formula  symmetry  case  method  remark  formation enthalpy [eV]
Sc3ZrN4  Cmmm  neutral N vacancy (next to 4 Sc and 2 Zr), 32-atom cell, from the pure elements  PET-OMat-S (machine-learned potential)  -  4.14
Cu3P  P63cm  neutral Cu vacancy (site 4 of 4), 24-atom cell, P-rich  HSE  doubtful: it includes the strain energy of another functional's geometry  -0.17